DFT results

compound	case	theory	remark	result
a 4-atom Bi cluster on bare tetragonal W2N(001), of the β-Mo2N type	lowest flat-lying form	DFT (PBEsol)	the surface is metastable, as it has a lower form	shortest Bi-Bi distance within the cluster 2.98 Å; shortest distance to a surface N atom 2.83 Å; net Bader charge on the cluster -0.43 e; net Hirshfeld spin moment on the cluster 0.0 μB; adhesion energy against the free cluster frozen in this shape (positive if bound) 12.98 eV
Bi4 cluster adsorbed on the clean (-111) surface of monoclinic HfO2	lowest heaped or upright form	r2SCAN+rVV10	-	shortest Bi-Bi distance within the cluster 2.98 Å; shortest distance to a surface O atom 2.94 Å; net Bader charge on the cluster 0.19 e; net Hirshfeld spin moment on the cluster 0.0 μB; adhesion energy against the free cluster frozen in this shape (positive if bound) 1.29 eV